manganese rhodium telluride (MnRhTe) (space group F-43m) | r2SCAN | N(E) within ~0.2 eV of E$_F$: 0.390 states/eV per atom | mean Fermi velocity ⟨v$_F$⟩: 5.949 10⁵ m/s | spin polarisation near the Fermi level: 67.39 % | maximum spin magnetic moment on a single atom: 4.006 μB
Zr-Co-Ni-Sn compound ZrCoNiSn (space group F-43m), (110) facet, 11.0 Å thick film | PBEsol | N(E) within ~0.2 eV of E$_F$: 0.779 states/eV per atom
La-Sc-Zn compound LaSc$_5$Zn$_4$ (space group P4/mmm), (110) facet, 9.4 Å thick film | LDA | N(E) within ~0.2 eV of E$_F$: 1.291 states/eV per atom
Sc-Pd-Ag compound Sc$_2$PdAg (space group Fm-3m), (110) facet, 9.4 Å thick film | r2SCAN | N(E) within ~0.2 eV of E$_F$: 0.855 states/eV per atom